DFT results

With DFT-r2SCAN, we obtain for Pd at the [-111] Σ13 (431) symmetric tilt grain boundary in bcc Mo (substituting on the most open Mo site, one solute atom per 1.01 nm²) (remark: this method missed its lab check) a segregation energy from a substitutional site in bulk Mo (negative if bound) of -0.57 eV.